- W₅Si₃ (I4/mcm, no. 140), interstitial C: RPBE (remark: not checked against measurements) formation energy relative to the most stable C site in the extreme W-rich limit, where a native defect has zero formation energy 0.73 eV, formation energy relative to the most stable C site in the extreme Si-rich limit, where a native defect has zero formation energy 0.39 eV, formation energy relative to the most stable C site, at the midpoint of the chemical potential range 0.29 eV
- regular O site near the interface between amorphous In₃GaZn₂O₈ and amorphous HfO₂ on top of it, 0.7 Å into the amorphous In3GaZn2O8 from interface 2, total charge +1, reaction: O-H → H on another O, sought towards the channel's middle: HISS (remark: one path at one site in one model; not checked against measurements) forward barrier height 0.31 eV
- hydroxylated monoclinic ZrO₂(1̄11) with 4.5 bridging OH nm⁻², reaction O-H* + MoCl5 → O-MoCl4* + HCl at a full inhibitor layer of acetic acid (bound by AcOH + OH* → C2H3O2* + H2O; 4.5 per nm²), less one molecule per cell,, 1.33 nm² surface unit cell: optB88-vdW//r2SCAN+rVV10 (remark: not checked against measurements) ΔE, separated reactants → adsorbed products -1.43 eV, ΔE_rxn (separated reactants → separated products) -1.13 eV
- AlN, diffusion of the Y_Al-Vac_Al complex, path: the lowest for long-range travel within one plane, charge -3: DFT-HSE06 (remark: a rival form or path lies close; not checked against measurements) lowest eigenvalue of the saddle-point elastic dipole tensor relative to the orientation-averaged ground state (positive for lattice expansion) -15.5 eV, intermediate principal value of the saddle-point elastic dipole tensor relative to the orientation-averaged ground state (positive = expansive) 0.8 eV, largest principal value of the saddle-point elastic dipole tensor relative to the orientationally averaged ground-state dipole tensor (positive for lattice expansion) 11.6 eV
- amorphous oxide with a metal composition of In:Ga:Zn = 5:1:3, O atom (bonded to 3 In and 1 Zn at 1.98 to 2.17 Å), sample 4, generated by quenching, no defect introduced: HSE06 on r2SCAN geometries (remark: such values missed their lab check; a learned potential made the glass) ¹⁷O quadrupole coupling constant (C_Q) 1.87 MHz
- amorphous In-Ga-Zn oxide (In:Ga:Zn = 1:3:2), O atom (bonded to 1 In and 2 Ga; 2.88 Å from the defect) at interstitial H (charge -1; as H on metal; nearest metals In at 1.7 Å, Zn at 1.9 Å, Ga at 2.3 Å, Ga at 2.9 Å and In at 3.3 Å): LAK on r2SCAN geometries (remark: such values missed their lab check; a learned potential made the glass; usually not the lowest form at this charge) ¹⁷O quadrupole coupling constant (C_Q) 3.03 MHz
- CH₃/Ti₅Si₃(0001), Si/Ti-terminated surface, 1.44 nm² surface supercell: RPBE//rev-vdW-DF2 (remark: not checked against measurements; the program warned about an electronic state) average E_ads at 6.9 adsorbates/nm², negative for exothermic adsorption -1.55 eV, average E_ads at 8.3 adsorbates/nm², negative for exothermic adsorption -1.46 eV
- α-quartz SiO₂, interstitial N, charge -1, C1 symmetry, local vibrational mode: the only one, mainly a stretch of O-N, in a phonon gap: DFT-r2SCAN (remark: its lab check passed, but had no case like this) Δω_harm (¹⁴N → ¹⁵N at the defect N) -17.0 cm^-1, harmonic isotopic shift on replacing ¹⁶O with ¹⁸O at a site 1.46 Å from the defect's N -20.5 cm^-1
- trigonal Te, interstitial Na: r2SCAN+rVV10 Bader charge on Na for defect charge state q = +1 0.82 e
- MgO, O vacancy defect complexed with a Mg vacancy defect, charge -1, spin 1/2, about C4v symmetry, nucleus: O with 6 Mg at 2.09 to 2.12 Å, 3.59 Å from the atom with the most spin, mean of 4 alike: r2SCAN on HSE06 geometries (remark: in a test radical the isotropic part was over 25% off the all-electron value) isotropic ¹⁷O hyperfine constant A_iso -1.15 MHz, axial component of the ¹⁷O hyperfine tensor, (A∥ − A_iso)/2 -0.12 MHz
- gas-phase reaction TeH(NHtBu) → TeH + NHtBu: a collision-limit estimate on CCSD(T)//PBE0-D3(BJ) (remark: not checked against measurements; spin-orbit coupling is treated only roughly) log10(k∞,max/s⁻¹) at 200 °C -3.5, log10(k∞,max/s⁻¹) at 300 °C 0.2, log10(k∞,max/s⁻¹) at 400 °C 2.8
- Si(100)-(2×1):H with one H bonded to each Si of every dimer, band of the scissor of CH2 bonded to C and Si (one mode per cell) at the reacting site after the step Si-H* + Si(nPr)Cl3 → Si-Si(nPr)Cl2* + HCl, 1.2 nm² supercell: rev-vdW-DF2 (remark: the product may have lower forms) vibrational frequency in the harmonic approximation 1381 cm^-1
- hydrogen in-diffusion at Ir(111), the most weakly bound atom of an adsorbed layer of 15.5 H atoms/nm² (9 per cell), with the others left on the surface, from its most stable site on the surface to that up to 2.15 Å deep, no tunneling: RPBE + harmonic transition-state theory on rescaled rev-vdW-DF2 geometries and vibrations (remark: not checked against measurements; a lower route may have been missed; rough, as the saddle is mainly a motion of other atoms) rate constant at 200 °C expressed as log₁₀(k/s⁻¹) 2.6, rate constant at 300 °C expressed as log₁₀(k/s⁻¹) 4.4, rate constant at 400 °C expressed as log₁₀(k/s⁻¹) 5.8
- bond-breaking step that turns adsorbed NHN into adsorbed N₂ plus hydrogen adatom on Hf/N-terminated HfN(100): optB88-vdW//rev-vdW-DF2 (remark: the same calculation in rev-vdW-DF2 missed its lab check; the program warned about an electronic state) transition-state energy relative to the adsorbed reactant 0.90 eV
- pristine Ru(0001), (1,3-cyclohexadiene)(p-cymene)ruthenium adsorbed on a full inhibitor layer of acetic acid (bound by AcOH → C2H3O2* + ½ H2; 7.6 per nm²), less one molecule per cell,, 1.57 nm² surface unit cell: optB88-vdW//r2SCAN+rVV10 (remark: not checked against measurements) energy change on adsorption of the intact molecule (negative if bound) -0.73 eV
- non-crystalline HfO₂ with 6.7 surface OH groups per square nanometer, tricarbonyl(1,3-cyclohexadiene)ruthenium adsorbed, 1.19 nm² surface unit cell: rev-vdW-DF2//r2SCAN+rVV10 (remark: not checked against measurements; one patch of a glass that a learned potential made) energy change on adsorption of the intact molecule (negative if bound) -0.84 eV